DFT results

compound & system & method & remark & net Rh growth per cycle at 400 °C [atoms/nm²] \\
\hline
thermal atomic layer deposition of Rh on Rh(111) using [RhCl(PF3)2]2 and O3 & doses: 10 Pa for 2 s then 100 Pa for 10 s, with 5 s purges & a mean-field microkinetic model on RPBE//rev-vdW-DF2 (worse than guessing on published processes) & this model missed its lab check; no growth of Rh; that may be false, as this functional puts deposition too far uphill & -0.096 \\